## WF6 on the clean wurtzite ZnO(10-10) surface, molecular adsorption, coverage 0.75 nm⁻²
r2SCAN+rVV10 results
remark: a bond of the surface opens
shortest F_ads–Zn_surf bond distance: 2.08 Å
shortest W_ads–O_surf bond distance: 1.83 Å
largest-magnitude change in W-F bond length on adsorption (signed): 0.201 Å